Calculated properties

CsRu$_{2}$As$_{2}$ in No. 139, neutral antisite Ru on the As sublattice (Ru$_{As}$), 25-atom cell, chemical potentials of the pure elements by r2SCAN+rVV10 → E$_{f}$ 4.41 eV
Ag$_{3}$Te in No. 194, (0001) facet, slab thickness = 9.5 Å by HSE06 hybrid DFT → mean density of states in a window of roughly ±0.2 eV centred on E$_{F}$ 0.215 states/eV per atom
Ca3AgGa3Sn2 in P-62m, (10-10) surface, 12.5 Å film by r2SCAN meta-GGA → WF 3.20 eV
Sc5ZrAu4 in P4/mmm, (110) surface, 4.7 Å film by r2SCAN meta-GGA → mean distance to the closest neighbouring atom 2.774 Å, separation of the film's two opposite outermost atomic planes 2.377 Å, shortest interatomic distance 2.736 Å
CsRbAgSb in No. 11 by r2SCAN meta-GGA → lattice parameter a 6.709 Å, lattice parameter b 6.649 Å, lattice constant c 7.520 Å
MoWRe2S4Te4 in #8 by HSE06+D3(BJ) → V/N 19.8 Å3/atom
AlB2-type ScB$_{2}$, Lu-for-Sc substitution (Lu$_{Sc}$), 1-in-18 replacement by r2SCAN meta-GGA → mean density of states in a window of roughly ±0.4 eV centred on E$_{F}$ 0.275 states/eV per atom
LiPoO2Br in P21/m, (010) surface, 6.1 Å film by HSEsol → conduction band minimum below the vacuum level 3.01 eV
CsLaTe$_{2}$ in No. 166, Bi-for-Te substitution (Bi$_{Te}$), 1-in-14 replacement by DD-r2SCANH → total magnetization of the cell 1 μB, largest on-site spin moment 0.512 μB
SrPO$_{3}$F in No. 14, H-for-F substitution (H$_{F}$), 1-in-4 replacement by HSE06 hybrid DFT → calculated widest DOS gap near the Fermi level E$_{F}$ 7.454 eV, calculated E$_{gap}$ (HOMO-LUMO) 7.454 eV
Mg$_{3}$TiTa$_{3}$N$_{8}$ in No. 166 by r2SCAN meta-GGA → mean density of states in a window of roughly ±0.4 eV centred on E$_{F}$ 0.168 states/eV per atom
Ga$_{4}$As$_{3}$Bi in No. 5, Zn-for-Ga substitution (Zn$_{Ga}$) (next to 2 As and 2 Bi), 1-in-24 replacement by DFT-LDA (remark: doubtful) → total magnetization of the cell 0.210 μB, largest on-site spin moment 0.044 μB
Mn$_{5}$Co in No. 65 by r2SCAN meta-GGA (remark: doubtful) → mean density of states in a window of roughly ±0.2 eV centred on E$_{F}$ 0.916 states/eV per atom, spin polarization around the Fermi energy -16.20 %, largest on-site spin moment 2.939 μB
PdIn$_{6}$ in No. 123, neutral antisite In on the Pd sublattice (In$_{Pd}$), 28-atom host supercell by GGA-PBEsol → mean density of states in a window of roughly ±0.4 eV centred on E$_{F}$ 0.452 states/eV per atom
Ti$_{3}$AuAl$_{2}$ in No. 65, (100) facet, slab thickness = 3.9 Å by HSE06 hybrid DFT → mean density of states in a window of roughly ±0.2 eV centred on E$_{F}$ 1.195 states/eV per atom
1T-TiSe$_{2}$, Si-for-Se substitution (Si$_{Se}$), 1-in-18 replacement by rev-vdW-DF2 → ΔE$_{sub}$ 2.85 eV
ordered WSSe$_{0.5}$Te$_{0.5}$ in No. 156, Sb-for-Te substitution (Sb$_{Te}$) (site 1 of 2), 1-in-8 replacement by r2SCAN+rVV10 (remark: doubtful) → ΔE$_{sub}$ 0.80 eV
ZrSnTe$_{4}$, two-dimensional crystal by r2SCAN+rVV10 → mean density of states in a window of roughly ±0.4 eV centred on E$_{F}$ 0.373 states/eV per atom
MgCdSTe in Pmm2, Se substituting for Te, 1 in 8 by r2SCAN meta-GGA → lattice parameter a 4.328 Å, lattice parameter b 4.351 Å, lattice constant c 6.039 Å, average bond length at the dopant site (4 nearest neighbors) 2.618 Å, change in average atomic volume -1.424 %
Cu2In2Sb in C2/m by HISS → mean density of states in a window of roughly ±0.4 eV centred on E$_{F}$ 0.304 states/eV per atom
Tl2HgGeTe4 in I-42m, (100) surface, 8.3 Å film by AM05 → ionisation energy 5.02 eV
BeSnSb$_{2}$ in No. 122, (110) facet, slab thickness = 10.7 Å by rev-vdW-DF2 (remark: doubtful) → WF 4.72 eV
SrMgGe$_{3}$ in No. 63, (110) facet, slab thickness = 8.5 Å by r2SCAN+rVV10 → mean density of states in a window of roughly ±0.2 eV centred on E$_{F}$ 0.284 states/eV per atom
Ta$_{5}$MoN$_{6}$ in No. 174, neutral antisite Mo on the Ta sublattice (Mo$_{Ta}$) (site 3 of 4), 36-atom host supercell by r2SCAN meta-GGA → mean radial displacement of the defect's first coordination shell (positive outward) 0.005 Å, maximum atomic displacement in the host lattice 0.030 Å